First-principles data

Q: What does DFT (PBEsol) give for a hexagonal FeTe(11-20) slab (thickness t = 6.0 Å)?
A: The net magnetization is 0.88 Bohr magnetons per atom.

Q: What does revPBE give for the (110) surface of Ag (space group Fm-3m) (4.2 Å film)?
A: The calculated energy band gap is 0.00 eV.
Experiment gives bulk Ag (Fm-3m) a band gap of 0 eV (a metal, no gap).